Simulation summary

crystal  space group  case  functional  result
tetragonal ordered InP0.5As0.5  P4/mmm, no. 123  -  HSEsol  density of states within about 0.4 eV of the Fermi level 0.439 states/eV per atom
tetragonal Sr2Mg4Sn3Bi  P-4m2, no. 115  neutral Mg-on-Sn antisite defect (Mg_Sn) (5-fold site), 30-atom supercell, referenced to the pure elements  SevenNet-0 (machine-learned potential)  formation energy 1.68 eV